DFT results

1. SrTiO3 perovskite containing 1 titanium vacancy and 2 oxygen vacancies per 8 formula units, most favorable arrangement found, cell and ions relaxed, space group P1, referred to pseudo-cubic axes a ≤ b ≤ c: r2SCAN+rVV10 (remark: this method missed its lab check; the cell is polar, so this may be a frozen ferroelectric's response; omits the quantum motion that keeps real SrTiO3 non-polar) soft phonon frequency for polarization along a 86 1/cm, soft-mode frequency ω_s in the b direction 81 1/cm, soft phonon frequency for polarization along c 155 1/cm, relative contribution of the soft mode to the lattice dielectric constant along a 0.13, soft-mode fraction of the ionic dielectric constant along b 0.11, soft-mode fraction of the ionic dielectric tensor component ε_ion,cc 0.13
2. a-InGaZnO (In:Ga:Zn = 1:1:4), Zn atom (bonded to 4 O; 3.77 Å from the defect) at an O vacancy (charge +2; the missing O was bonded to 2 In, 1 Ga and 1 Zn; nearest metals In at 1.9 Å, Zn at 2.0 Å, Ga at 2.4 Å, In at 2.6 Å and Zn at 3.2 Å): r2SCAN (remark: not checked against measurements; a learned potential made the glass; without the cell's charged background, about 0.2 eV higher per unit of positive charge; with the core hole its sign may differ) initial-state ΔBE(Zn 1s) vs. the Zn mean in the defect-free film 0.25 eV, Zn 1s BE shift (initial state only, same atom, defective minus pristine) -0.25 eV
3. interstitial H in amorphous InGaZnO4 of low density (4.75 g/cm³), 168-atom sample no. 8: HSE06 + transition-state theory with r2SCAN prefactors (remark: a learned potential made the glass; the activation energy is too high, to judge by measurements) E_a of defect diffusion in charge state +1, 100–400 °C 1.80 eV, log10 of the diffusion pre-exponential factor D_0 in cm²/s, charge state +1, 100 to 400 °C -2.1
4. amorphous sp²-bonded BN, one He atom, at one cell's bottleneck, in a ring of 9 B and 9 N atoms, centred 2.19 Å from the nearest atom of the undisturbed glass, closest contact He to N 2.30 Å: r2SCAN+rVV10 (remark: the glass is a bond-switching model) length of the activated jump 4.6 angstrom, maximum displacement of any glass atom between the initial and final states of the hop 0.1 angstrom, barrier height of that single hop above the higher of its two minima, at coarser numerical settings 0.31 eV, E_m of that single hop from its lower-energy site (coarser settings) 0.32 eV
5. TiN(111) with a full monolayer of O at the next-layer N lattice sites and 1/3 ML H bonded to O, reaction O-H* + MoOCl4 → O-MoOCl3* + HCl, lateral cell area: 0.93 nm²: RPBE//r2SCAN+rVV10 (remark: r2SCAN+rVV10 missed its lab check on barriers; a lower path may exist) apparent activation energy relative to the separated reactants 0.22 eV
6. dried amorphous SiO2, with strained, exposed Si and 1.4 free OH per nm², C atom (in C3H5O2; bonded to 2 H and 2 C) of reacted EtCOOH (split into C3H5O2 (on Si) and H (on O)), coverage 0.69 per nm²: r2SCAN+rVV10 (remark: one small patch, and a learned potential made the glass; the surface is metastable, as it has a lower form; other products may be lower) d(C–H) 1.09 angstrom, d_min(C–C) 1.50 angstrom, upper end of the C–C bond-length range 1.53 angstrom, Δz above the uppermost heavy atom of the adsorbate-free surface 2.4 angstrom
7. Σ7 (111) twist grain boundary in fcc Cu: RPBE (remark: not checked against measurements) W_sep 1.90 J m-2
8. single nickel solute atom on a substitutional site 4.4 Å below the (110) surface of tungsten: RPBE on rescaled rev-vdW-DF2 geometries (remark: the same calculation in rev-vdW-DF2 missed its lab check on pure metals) formation energy of substitutional Ni with respect to elemental solid W and ferromagnetic bulk Ni 1.05 eV
9. zinc-blende AlP, substitutional Cl impurity at the P site: HSE06 (remark: may be too deep; a less sure level) transition level ε(+2/+1) measured from the VBM 1.79 eV, transition level ε(+2/+1) measured down from the CBM 0.49 eV, transition level ε(+1/0) measured from the VBM 2.14 eV, transition level ε(+1/0) measured down from the CBM 0.14 eV
10. reaction Co(NO)(g) → Co(g) + NO(g): CCSD(T)//ωB97X-D3(BJ) (remark: not checked against measurements; a ground state's spin is unsure; lacks the spin-orbit correction) BDE at 0 K 1.28 eV
11. one added water molecule (whole or as two hydroxyls) in amorphous In2O3, at a site beside a void where it rests at charge 0 as two hydroxyls, with O bonded to In at 2.19 Å, In at 2.20 Å, In at 2.62 Å, and O bonded to In at 2.21 Å, In at 2.23 Å: HSE06 (remark: a learned potential made the glass; not checked against measurements, and a related check on crystals missed; one site in one model) energy of two hydroxyls relative to the intact molecule -0.35 eV
12. gaseous InCl2(OPh): PBE0-D3(BJ) dipole moment 0.80 D, energy of the highest-lying occupied molecular orbital -6.70 eV, calculated HOMO–LUMO gap 3.96 eV, ZPE 253.5 kJ mol⁻¹, S°(298 K) 451 J/(mol K), harmonic wavenumber of the most intense infrared absorption 1286 1/cm
13. one Fe atom on free-standing pristine monolayer 1H-WSe2, where it lands, in a periodic sheet of 81 atoms: HSE06+rVV10 on r2SCAN+rVV10 geometries E_HOMO − E_vac (atom side) -4.58 eV, E_LUMO vs. vacuum level on the side with the atom -3.34 eV
14. trivalent Si center back-bonded to two Si atoms and one O atom near the Si(001)/Al2O3 interface, 0.6 Å into the Si from interface 1, the upper (001) face of Si against Al2O3, total charge 0, reaction: Si• + HCl → Si-Cl + H: HISS (remark: one path at one site in one model; the released atom ends up bonded, not free; the products have a lower arrangement; not checked against measurements) relative energy of the final state (zero: separated neutral dangling bond and HCl gas molecule) 0.45 eV
15. gas-phase ion-pair formation e⁻ + i-C3F7I → i-C3F7⁺ + I⁻ + e⁻, parent molecule: heptafluoro-2-iodopropane: B2GP-PLYP-D3(BJ)//ωB97X-D3(BJ) (remark: not checked against measurements) thermodynamic threshold energy at 0 K 9.21 eV
16. dissociation of adsorbed CH2NH into adsorbed CH2 and NH on the Al-terminated Al3Ti(110) surface: r2SCAN+rVV10//rev-vdW-DF2 (remark: not checked against measurements) ΔE of reaction with adsorbates at infinite separation -1.20 eV
17. hydroxylated (10-10) surface of wurtzite ZnO (3.0 terminal OH/nm², 3.0 bridging OH/nm², 3.0 H2O/nm²), band of the O-H stretch of hydrogen-bonded OH bonded to three Zn (4 modes per cell), lateral cell size 1.3 nm²: r2SCAN+rVV10 (remark: such values missed their lab check in r2SCAN+rVV10; rough for a hydrogen-bonded group) Morse-corrected vibrational frequency 2880 1/cm
18. gas-phase dissociation SiMe(NHMe) → SiMe + NHMe: B2GP-PLYP-D3(BJ)//ωB97X-D3(BJ) (remark: not checked against measurements) BDE at 0 K 4.28 eV
19. adsorbed Cu6 cluster on the basal plane of monolayer 1T-PtSe2, before reaction with the surface: PBEsol (remark: the same calculation in r2SCAN+rVV10 missed its lab check) energy of the heaped or upright form less the flat-lying form 0.10 eV
20. the gas-phase dissociative electron attachment e⁻ + EtCOMe → CH3C(O)CH2 + CH3⁻, parent molecule: 2-butanone: r2SCAN-D4//ωB97X-D3(BJ) (remark: not checked against measurements) thermodynamic threshold energy at 0 K 3.33 eV
21. gaseous SiH3(hfac)⁻, doublet, anion of: (hexafluoroacetylacetonato)silane: ωB97X-D3(BJ) net Hirshfeld charge on the Si atom 0.28 e, algebraically smallest Hirshfeld (stockholder) charge on one hydrogen atom bound solely to the central silicon -0.17 e, maximum Hirshfeld charge q of an individual terminal H on the central Si atom -0.12 e, Hirshfeld charge on the hexafluoroacetylacetonato ligand -0.88 e, Hirshfeld spin population on the Si atom 0.02, Hirshfeld spin population on each terminal H atom bonded to the central Si 0
22. alpha-GaN, substitutional Ca impurity at the Ga site, BTE-RTA, T = 300 K, q = -1, n_def = 1e20 cm⁻³, carrier-phonon scattering not included: HSE06 (partly with r2SCAN force constants) + T-matrix and Boltzmann transport (remark: the same calculation in r2SCAN missed its lab check on dopants that give free carriers; the defect's scattering is probably a little low) phonon frequency at 50% cumulative lattice thermal conductivity 2.5 THz, mean free path below which phonons carry 50% of the heat 420 nm
23. ScCl2 + HCl abstraction channel of the gas-phase H + ScCl3 reaction: PBE0-D3(BJ)//ωB97X-D3(BJ) (remark: the same calculation in ωB97M-V missed its lab check on activation energies; the saddle lies below the separated products) ΔH‡(298 K) relative to separated reactants on the doublet surface 9.5 kJ mol⁻¹
24. gaseous RuO3F, name: fluorotrioxoruthenium: ωB97M-V//ωB97X-D3(BJ) cation relaxation energy (E_relaxed − E_neutral geometry) -0.41 eV, E(anion, optimized) − E(anion, neutral geometry) -0.44 eV
25. Al–H bond cleavage in AlH(N(CH3)3)* to form Al(N(CH3)3)* and H* on Co(0001): optB88-vdW//rev-vdW-DF2 (remark: the same calculation in rev-vdW-DF2 missed its lab check) forward activation barrier from the adsorbed reactant 0.03 eV
26. AlN (wurtzite), Zn content 25% and Ge content 25% of cation sites, cell and ions relaxed to zero stress, single Al24Zn12Ge12N48 SQS cell: HSE06 (remark: the same calculation in r2SCAN+rVV10 missed its lab check) k_t^2 2.7 %
27. Co + Ge system (two neutral atoms in free space), classical trajectories on the repulsive branch of the lowest potential curve found, at the stated c.m. energy: scalar-relativistic r2SCAN (remark: not checked against measurements) transport cross section at 100 eV 3.55 Å², transport cross section at 300 eV 2.25 Å², transport cross section at 1000 eV 1.19 Å², transport cross section at 3000 eV 0.604 Å²
28. scission of the Si-N bond of Si(NHSiH3)2(NH2)-NH2 (a Si3N4 model cluster) by HF2⁻ in aqueous solution, 3 additional explicit H₂O, etchant at 1 mol L⁻¹, associative reaction path: ωB97M-V/SMD//B3LYP-D4 (remark: this method missed its lab check; ωB97M-V's Si-N barriers are far below those from measured etch rates) Gibbs energy of activation at 25 °C taken as the largest increase from the reactants or any preceding minimum 32.6 kJ mol⁻¹, per-bond log10 TST rate (rate in s⁻¹) for 1 M etchant at T = 25 °C 7.1, log_10 of the second-order transition-state theory rate constant per bond in M⁻¹ s⁻¹ (25 °C, dilute limit) 7.1
29. Si(100)-(2×1), with one NH2 and one H on each dimer, and every NH2 on the same side of the row, band of the symmetric N-H stretch of NH2 bonded to Si (the lower in wavenumber of 2 such; one mode per cell) at the reacting site after the step N-H* + MoO2Cl2 → N-MoO2Cl* + HCl, 1.2 nm² cell: PBEsol (remark: not checked against measurements; the product may have lower forms; rough, from few k-points) IR band intensity per simulation cell (sum over both field directions parallel to the surface) 25 km/mol
30. Ir(111), with a quarter layer of O in fcc hollows (2×2), Cl atom (in Cl3Si; bonded to Si, and to Ir of the surface) of reacted Si2Cl6 (split into Cl2Si (on Ir and O), Cl3OSi (with O from the slab, on Ir) and Cl (on Ir)), coverage 0.98 per nm²: r2SCAN+rVV10 (remark: other products may be lower) d(Cl–Si) 2.08 angstrom, d(Cl–Ir_surf) 2.67 angstrom, Δz above the uppermost heavy atom of the adsorbate-free surface 1.5 angstrom
31. an isolated pair of neutral Cl and Se atoms, lowest electronic state found, head-on collision, by centre-of-mass energy: scalar-relativistic PBE0 (remark: not checked against measurements) closest-approach distance at 1000 eV 0.521 angstrom, closest-approach distance at 3000 eV 0.3461 angstrom
32. polar orthorhombic HfO2 (space group Pca2_1) with 6.25% of the cations replaced by Al and 6.25% by Nb, (001) film, -2% biaxial strain, Hf28Al2Nb2O64 SQS cell, single domain, axis 1 = long axis, axis 3 ∥ P (fluorite reference): r2SCAN+rVV10 (remark: not checked against measurements) elastic constant C44 98 GPa, elastic constant C55 101 GPa, elastic constant C66 137 GPa